According to DFT (PBEsol), orthorhombic Fe$_{2}$Pd$_{3}$Pt$_{2}$Ni intermetallic (Amm2) has a density of 13.52 g/cm³, a mean distance to the nearest neighbour of 2.580 Å, a lattice constant a of 2.687 Å, a lattice constant b of 5.375 Å, a lattice constant c of 14.97 Å and a mean distance from the Pd site to its 13 nearest neighbours of 2.750 Å.

According to r2SCAN+D3(BJ), tetragonal magnesium zirconium oxide MgZrO$_{3}$ (P4mm) has a density of 3.894 g/cm³, a mean distance to the nearest neighbour of 2.009 Å, a lattice constant a of 3.926 Å, a lattice constant c of 4.523 Å and a mean distance from the Zr site to its 5 nearest neighbours of 2.030 Å.

At the DFT (PBEsol) level, tetragonal vanadium platinum germanide VPt$_{2}$Ge (I4/mmm) (remark: not the ground state) shows a density of 14.75 g/cm³, a mean distance to the nearest neighbour of 2.705 Å, a lattice constant a of 3.825 Å, a lattice constant c of 7.904 Å and a mean distance from the Pt site to its 12 nearest neighbours of 2.735 Å.

At the r2SCAN+D3(BJ) level, TiMo3Se7Te (P3m1) shows a density of 6.570 g/cm³, a mean distance to the nearest neighbour of 2.551 Å, a lattice constant a of 3.373 Å, a lattice constant c of 26.06 Å and a mean distance from the Ti site to its 6 nearest neighbours of 2.537 Å.